Crystal & System & Theory & Remark & Result \\
\hline
gaseous Ti(tBu)(NMe2)3 & - & PBE0-D3(BJ) & - & distance from the central Ti to the ligand C atom 2.153 angstrom; distance from the central Ti to the ligand N atom 1.890 angstrom; IAO partial charge of the central Ti atom 1.31 e; Bader charge of the central Ti atom 2.05 e \\
gaseous TiEtCl2 & name: dichloro(ethyl)titanium & ωB97X-D3(BJ) & - & central atom–ligand distance d(Ti–C) 2.038 angstrom; central atom–ligand distance d(Ti–Cl) 2.224 angstrom; C-Ti-Cl bond angle 114 °; Cl–Ti–Cl angle 129 ° \\
gaseous TiMeCl3 & name: trichloro(methyl)titanium & ωB97X-D3(BJ) & - & r(Ti-C) 2.015 angstrom; central atom–ligand distance d(Ti–Cl) 2.175 angstrom; C-Ti-Cl bond angle 105 °; Cl–Ti–Cl angle 114 ° \\
gaseous Ti(CH2SiMe3)Cl3⁺ & doublet, cation of: trichloro(trimethylsilylmethyl)titanium & ωB97X-D3(BJ) & the ion is at best metastable & central atom–ligand distance d(Ti–C) 2.141 angstrom; shortest Ti–Cl bond length (central atom to ligand) 2.127 angstrom; maximum centre-to-ligand Ti–Cl distance 2.139 angstrom; θ_min(C–Ti–Cl) 101 °; θ_max(C–Ti–Cl) 109 °; smallest angle subtended at titanium by two bonded chlorine atoms 112 ° \\
the gas-phase insertion Ti(CH3)Cl3 + SiH2 → Ti(SiH2CH3)Cl3 & - & ωB97X-D3(BJ) & - & interatomic distance of the former Ti–C bond in the product 3.60 angstrom; Mayer bond index for the cleaved Ti-C bond in the product 0.00; new Ti–Si bond length in the product 2.51 angstrom; MBO of the newly formed Ti–Si bond in the product 0.95; new Si–C bond length in the product 1.87 angstrom; MBO of the newly formed Si–C bond in the product 1.12 \\
gaseous Ti(CF3)(NMe2)3 & - & PBE0-D3(BJ) & - & distance from the central Ti to the ligand C atom 2.190 angstrom; distance from the central Ti to the ligand N atom 1.874 angstrom; IAO partial charge of the central Ti atom 1.25 e; Bader charge of the central Ti atom 2.05 e \\
gaseous Ti(CH2tBu)Cl3 & - & PBE0-D3(BJ) & - & distance from the central Ti to the ligand C atom 2.022 angstrom; distance from the central Ti to the ligand Cl atom 2.181 angstrom; IAO partial charge of the central Ti atom 1.24 e; Bader charge of the central Ti atom 2.00 e \\
gaseous TiMeCl2⁻ & triplet, anion of: dichloro(methyl)titanium & ωB97X-D3(BJ) & - & r(Ti-C) 2.179 angstrom; shortest Ti–Cl bond length (central atom to ligand) 2.354 angstrom; maximum centre-to-ligand Ti–Cl distance 2.377 angstrom; θ_min(C–Ti–Cl) 108 °; θ_max(C–Ti–Cl) 123 °; Cl–Ti–Cl angle 130 ° \\
gaseous Ti(CF3)(OMe)3 & name: trimethoxo(trifluoromethyl)titanium & ωB97X-D3(BJ) & - & central atom–ligand distance d(Ti–C) 2.150 angstrom; central atom–ligand distance d(Ti–O) 1.768 angstrom; C-Ti-O bond angle 103 °; O–Ti–O angle 115 ° \\
gaseous Ti(vinyl)Cl3⁻ & doublet, anion of: trichloro(vinyl)titanium & ωB97X-D3(BJ) & - & central atom–ligand distance d(Ti–C) 2.089 angstrom; shortest Ti–Cl bond length (central atom to ligand) 2.292 angstrom; maximum centre-to-ligand Ti–Cl distance 2.301 angstrom; θ_min(C–Ti–Cl) 103 °; θ_max(C–Ti–Cl) 108 °; smallest angle subtended at titanium by two bonded chlorine atoms 107 ° \\
vapor-phase ligand metathesis of TiCl4 with Al(C2H5)3 giving Ti(C2H5)Cl3 and Al(C2H5)2Cl & - & ωB97X-D3(BJ) & - & Ti-C distance (new bond, first product) 2.01 angstrom; Ti–C Mayer bond order in the first product (new bond) 1.14; Hirshfeld charge of Ti in the first product 0.44 e; d(Al–Cl) of the new bond in the second product 2.11 angstrom; MBO of the newly formed Al–Cl bond in product 2 1.14; Hirshfeld atomic charge of Al in the second reaction product 0.56 e \\